Calculations on monoclinic Si2SO3 [C2] (ordered, space group C2, 38% unlike pairs) with vdW-DF3-opt1 (remark: doubtful: it includes the strain energy of another functional's geometry) yield an energy relative to the C2 ordering with 54% unlike pairs of -22.99 meV per atom.